Computed values

We ran r2SCAN+rVV10 on a surface Si atom (bonded to 3 Si, and to Si of the adsorbate; 0.4 Å below the adsorbate-free surface's top heavy atom; one of 2 alike) beside intact adsorbed SiH2 on bare Si(100), with buckled dimers (p(2×2)) (coverage 0.85 per nm²) and found that its shortest Si-Si bond distance is 2.35 Å, its max. Si-Si bond distance is 2.43 Å and its d(Si_surf–Si_ads) is 2.32 Å.